Within one-shot HSE06 on r2SCAN+rVV10 orbitals and geometries, a slab model of the tetragonal ZrO<sub>2</sub> (101) surface (P42/nmc, free-standing, 5 cation layers) (+1.5% biaxially strained bare slab, indexed to a 3.6 × 3.6 × 5.2 Å cell) (remark: not checked against measurements; it may have no barrier to the lower form; only metastable; the k-mesh can miss a band edge) is found to have a mean IE of the two faces of 7.80 eV, an EA (average of both surfaces) of 2.27 eV and a calculated band gap (counting any surface states) of 5.53 eV.